DFT results

iridium in place of an titanium atom in amorphous Ru50Ti50, mean value over the sites sampled
functional: PBEsol on r²SCAN geometries
remark: not checked against measurements; a learned potential made the glass; only 1 site gave a value; sites were chosen for an easy hop of the host's atom
impurity–vacancy binding energy with a neighboring V_Ti (positive values mean attraction): 0.04 eV
migration barrier into a neighboring Ti vacancy: 1.48 eV

tungsten in place of an titanium atom in amorphous Ti35Al15N50, mean value over the sites sampled
functional: RPBE on r²SCAN geometries
remark: not checked against measurements; a learned potential made the glass; some hops differ from the host atom's; sites were chosen for an easy hop of the host's atom
impurity–vacancy binding energy with a neighboring V_Ti (positive values mean attraction): 0.03 eV
ΔQ relative to Ti self-diffusion (ΔEm − Eb, vacancy mechanism, Eb > 0 for attraction): 0.09 eV

Ag on Ti's site in amorphous TiSi, mean over sites
functional: r2SCAN
remark: not checked against measurements; a learned potential made the glass; some hops differ from the host atom's; sites were chosen for an easy hop of the host's atom
impurity–vacancy binding energy with a neighboring V_Ti (positive values mean attraction): 0.09 eV

aluminum in place of an titanium atom in amorphous Ti42Si8N50, mean value over the sites sampled
functional: RPBE on r²SCAN geometries
remark: not checked against measurements; a learned potential made the glass; some hops differ from the host atom's; sites were chosen for an easy hop of the host's atom
impurity–vacancy binding energy with a neighboring V_Ti (positive values mean attraction): 0.28 eV

zinc in place of an titanium atom in amorphous Ti42C17N41, mean value over the sites sampled
functional: r2SCAN
remark: not checked against measurements; a learned potential made the glass; some hops differ from the host atom's; sites were chosen for an easy hop of the host's atom
impurity–vacancy binding energy with a neighboring V_Ti (positive values mean attraction): 0.32 eV

tantalum in place of an titanium atom in amorphous Ti42Si8N50, mean value over the sites sampled
functional: RPBE on r²SCAN geometries
remark: not checked against measurements; a learned potential made the glass; sites were chosen for an easy hop of the host's atom
impurity–vacancy binding energy with a neighboring V_Ti (positive values mean attraction): 0.10 eV
migration barrier into a neighboring Ti vacancy: 1.30 eV

Ag on Ti's site in amorphous Ti42C17N41, mean over sites
functional: r2SCAN
remark: not checked against measurements; a learned potential made the glass; some hops differ from the host atom's; only 2 sites gave a value; sites were chosen for an easy hop of the host's atom
impurity–vacancy binding energy with a neighboring V_Ti (positive values mean attraction): 0.83 eV

beryllium in place of an titanium atom in amorphous Ti42C17N41, mean value over the sites sampled
functional: r2SCAN
remark: not checked against measurements; a learned potential made the glass; some hops differ from the host atom's; sites were chosen for an easy hop of the host's atom
impurity–vacancy binding energy with a neighboring V_Ti (positive values mean attraction): 0.20 eV
ΔQ relative to Ti self-diffusion (ΔEm − Eb, vacancy mechanism, Eb > 0 for attraction): -0.57 eV

tungsten in place of an titanium atom in amorphous Ti38B25N37, mean value over the sites sampled
functional: r2SCAN
remark: not checked against measurements; a learned potential made the glass; sites were chosen for an easy hop of the host's atom
impurity–vacancy binding energy with a neighboring V_Ti (positive values mean attraction): -0.14 eV

tantalum in place of an titanium atom in amorphous Ti47N33O20, mean value over the sites sampled
functional: RPBE on r²SCAN geometries
remark: not checked against measurements; a learned potential made the glass; sites were chosen for an easy hop of the host's atom
impurity–vacancy binding energy with a neighboring V_Ti (positive values mean attraction): 0.08 eV
migration barrier into a neighboring Ti vacancy: 1.20 eV
ΔQ relative to Ti self-diffusion (ΔEm − Eb, vacancy mechanism, Eb > 0 for attraction): 0.17 eV

hafnium in place of an titanium atom in amorphous TiN, mean value over the sites sampled
functional: PBEsol on r²SCAN geometries
remark: not checked against measurements; a learned potential made the glass; sites were chosen for an easy hop of the host's atom
impurity–vacancy binding energy with a neighboring V_Ti (positive values mean attraction): 0.15 eV
migration barrier into a neighboring Ti vacancy: 1.79 eV
ΔQ relative to Ti self-diffusion (ΔEm − Eb, vacancy mechanism, Eb > 0 for attraction): 0.25 eV

Cu on Ti's site in amorphous Ti38B25N37, mean over sites
functional: PBEsol on r²SCAN geometries
remark: not checked against measurements; a learned potential made the glass; sites were chosen for an easy hop of the host's atom
impurity–vacancy binding energy with a neighboring V_Ti (positive values mean attraction): -0.09 eV
migration barrier into a neighboring Ti vacancy: 0.38 eV
ΔQ relative to Ti self-diffusion (ΔEm − Eb, vacancy mechanism, Eb > 0 for attraction): -0.60 eV